DFT results

DFT-r2SCAN run on Y2Rh5P2 (P4/mmm), neutral H interstitial, 36-atom cell finished: density of states within about 0.4 eV of the Fermi level = 0.411 states/eV per atom
r²SCAN+SOC run on W₂Mo₅C₇ (P6̄m2, hexagonal), Si at the C position (Si_C) (site 2 of 4), Si doping level: 4.76% finished: density of states within about 0.4 eV of the Fermi level = 0.217 states/eV per atom
DFT-PBEsol run on Nb₂Rh₉Zn (P4/mmm, tetragonal), Ti at the Nb position (Ti_Nb), Ti doping level: 12.5% finished: density of states within about 0.4 eV of the Fermi level = 0.869 states/eV per atom
HSE12 run on Y₁₅LuAs₂P₆Te₈ (Cm, monoclinic) finished: density of states within about 0.4 eV of the Fermi level = 0.288 states/eV per atom
DFT-r2SCAN run on InBi (P4/nmm, tetragonal), Y at the In position (Y_In), 1/16 substitution (remark: doubtful: it relaxed to a cell whose proportions differ from the given one's by over 8%) finished: density of states within about 0.4 eV of the Fermi level = 0.339 states/eV per atom
DFT-r2SCAN run on Ca₂Zn₃Ga₄Si (C222, orthorhombic), Al at the Ga position (Al_Ga) (site 3 of 3), 1/12 substitution finished: density of states within about 0.4 eV of the Fermi level = 0.236 states/eV per atom
BEEF-vdW run on Zr₄CoRu₃Si₄ (P1̄, triclinic) finished: density of states within about 0.4 eV of the Fermi level = 0.548 states/eV per atom
r²SCAN+SOC run on V₆MoAl (Pm3̄, cubic), neutral Mo vacancy (Vac_Mo), cell size N_atoms = 32 finished: density of states within about 0.4 eV of the Fermi level = 1.124 states/eV per atom
DFT-HSE06 run on Mo₂C (P3̄1m, trigonal) finished: density of states within about 0.4 eV of the Fermi level = 0.510 states/eV per atom
HSEsol run on Mg4RhNi (I422), neutral Mg vacancy, 24-atom cell finished: density of states within about 0.4 eV of the Fermi level = 0.327 states/eV per atom
DFT (LDA) run on Mg₅In₂Ga (C2/m, monoclinic), neutral native Mg interstitial (Mgᵢ), cell size N_atoms = 32 finished: density of states within about 0.4 eV of the Fermi level = 0.344 states/eV per atom
WC run on Hf2Zr2Al3 (P6/mmm), Ta substituting for Zr, 1 in 12 finished: density of states within about 0.4 eV of the Fermi level = 0.588 states/eV per atom